Simulation summary

Ag2HgNi2O6 in C2/m, no. 12, temperature: 300 by Boltzmann equation in PET-MAD, on a structure that the potential relaxed and DFT didn't → fractional contribution of the wave-like channel to κph at T = 300 K from the BTE using a machine-learning potential (MLP) 1.86 %, Γ_4ph/Γ_total of heat-carrying modes (300 K, BTE, ML potential) 8.4 %, mean free path above which phonons carry half of the heat at 300 K (Boltzmann transport, machine-learned potential) 28.5 nm, κL along a at 300 K (MLIP, BTE) 12.46 W m-1 K-1, κph,b (300 K, MLIP + BTE) 9.24 W m-1 K-1, lattice thermal conductivity κL in the c direction at 300 K from the phonon BTE with a machine learning interatomic potential 17.12 W m-1 K-1
MnFe3 in Fm-3m, no. 225 by r2SCAN → ρ 7.37 g cm⁻³, energy above the convex hull of competing phases 119 meV per atom, cohesive energy 4.19 eV/atom, total DOS at the Fermi energy 0.85 per eV per atom
KReN2 in P6_3/mmc, no. 194 by r2SCAN → net magnetization 0.00 μB per atom
BaMoO2F in P4/mmm, no. 123 by r2SCAN+U → shear modulus μ 65 GPa, Young's modulus 168 GPa
DyPtIn in P-62m by r2SCAN with the coupling to phonons → r2SCAN Sommerfeld coefficient 11.46 mJ/(mol K²)
KCoIr2Te8 in P-1, no. 2 by HSE06 → calculated bandgap energy 0.30 eV
ZrNbN in P4/nmm, no. 129, spin-orbit: if heavy by linear response in r2SCAN → dimensionless e-ph coupling constant 0.50
Rb2CuOsO6 in I4/mmm by r2SCAN+U → largest atom-resolved magnetic moment 0.71 Bohr magnetons, magnetisation μ0M 0.00 T, min(E_non-FM) − EFM -40.1 meV per magnetic atom